DFT results

Ir3Si(101) slab (#140), 6.6 Å thick layer | r2SCAN+SOC (remark: doubtful: it includes the strain energy of another functional's geometry) | γ_surf 2.4 J/m^2
Ge3PbSe4 (#6) | r2SCAN+rVV10 | B_0 29 GPa
As5La8S3 (#166) | r2SCAN | a-axis lattice constant 8.617 Å | cell length c 21.05 Å
Cd4HgSe6Zn (#156), Cu substituting for Cd (Cu_Cd) (site 3 of 4), on 1 of 16 sublattice sites | PBEsol (remark: doubtful: the moment doesn't fit the electron count, so bands are partly filled on this k-mesh) | total spin moment m_s of the cell 0.555 Bohr magnetons | max. atomic spin moment m_s 0.130 Bohr magnetons